- WPdSi<sub>2</sub> in P4/mmm, no. 123: SG4 computed energy band gap 0.00 eV
- Sr<sub>2</sub>AuP in R-3m, no. 166: PET-MAD-S 1.6 (machine-learned potential) (remark: without LO-TO splitting) maximum zone-center phonon frequency (no LO-TO splitting) 217 1/cm